- single C atom adsorbed on the bare Ta-terminated θ-TaN(0001) surface: RPBE (remark: not checked against measurements) energy of adsorption from the free atom (negative for stable adsorption) -7.598 eV
- lone Mo adatom on Ta(110) with Mo substituting for one in four surface-layer atoms: RPBE (remark: the same calculation in r2SCAN+rVV10 missed its lab check on metal adatoms; the added element's arrangement is assumed) energy of adsorption from the free atom (negative for stable adsorption) -4.876 eV
- single Cu adatom on Cu(100) with 1/4 ML of adsorbed N: r2SCAN+rVV10 (remark: this method missed its lab check on metal adatoms; the added element's arrangement is assumed) energy of adsorption from the free atom (negative for stable adsorption) -3.102 eV
- Ru monomer on W(110) with a quarter of the first-layer atoms replaced by Ta: PBEsol (remark: the same calculation in r2SCAN+rVV10 missed its lab check on metal adatoms; the added element's arrangement is assumed) energy of adsorption from the free atom (negative for stable adsorption) -7.647 eV
- single zinc adatom on a bare GaN(10-10) surface: PBEsol (remark: the same calculation in r2SCAN+rVV10 missed its lab check on metal adatoms) energy of adsorption from the free atom (negative for stable adsorption) -1.026 eV
- single iridium adatom on a bare MgO(100) surface: HSE06+D3(BJ)//r2SCAN+rVV10 (remark: the same calculation in r2SCAN+rVV10 missed its lab check on metal adatoms) energy of adsorption from the free atom (negative for stable adsorption) -2.062 eV
- lone Mn ad-atom on Mo(110): PBEsol (remark: the same calculation in r2SCAN+rVV10 missed its lab check on metal adatoms) energy of adsorption from the free atom (negative for stable adsorption) -3.694 eV
- single Rh adatom on the Rh(100) surface: RPBE (remark: the same calculation in r2SCAN+rVV10 missed its lab check on metal adatoms) energy of adsorption from the free atom (negative for stable adsorption) -4.318 eV
- isolated Mo adatom on one Cu layer pseudomorphic with Ru(0001): RPBE (remark: the same calculation in r2SCAN+rVV10 missed its lab check on metal adatoms; the adatom is metastable, as it's lower once it enters or rearranges the surface; it's partly embedded in the top layer; the added element's arrangement is assumed) energy of adsorption from the free atom (negative for stable adsorption) -2.572 eV
- a single Ir adatom on Ir(100): RPBE (remark: the same calculation in r2SCAN+rVV10 missed its lab check on metal adatoms) energy of adsorption from the free atom (negative for stable adsorption) -5.837 eV
- single Cu atom adsorbed on monolayer MoSe<sub>2</sub>: HSE06+D3(BJ)//r2SCAN+rVV10 (remark: the same calculation in r2SCAN+rVV10 missed its lab check on metal adatoms) energy of adsorption from the free atom (negative for stable adsorption) -1.382 eV
- lone C ad-atom on Al(111): PBEsol (remark: not checked against measurements) energy of adsorption from the free atom (negative for stable adsorption) -7.128 eV
- a single Co adatom on Co(0001): r2SCAN+rVV10 (remark: this method missed its lab check on metal adatoms) energy of adsorption from the free atom (negative for stable adsorption) -3.978 eV
- lone Mo ad-atom on Nb(100): RPBE (remark: the same calculation in r2SCAN+rVV10 missed its lab check on metal adatoms) energy of adsorption from the free atom (negative for stable adsorption) -5.597 eV
- lone Au adatom on H/Si(111) with every first-layer Si atom bearing one H: PBEsol (remark: the same calculation in r2SCAN+rVV10 missed its lab check on metal adatoms; it has partly or wholly broken a bond of the surface) energy of adsorption from the free atom (negative for stable adsorption) -1.764 eV
- lone C ad-atom on Pd(111): r2SCAN+rVV10 (remark: not checked against measurements; the slab's magnetism may be an artefact) energy of adsorption from the free atom (negative for stable adsorption) -6.934 eV